First-principles data

With r2SCAN+rVV10, we obtain for a Bi-for-Se substitution in tetragonal ordered Mg0.5Zn0.5Se (P-4m2) (alloy with ordered site occupancies) a minimum Bi–Zn interatomic distance in charge state +3 of 2.75 Å and a bismuth displacement from the lattice site in the +3 charge state of 1.14 Å.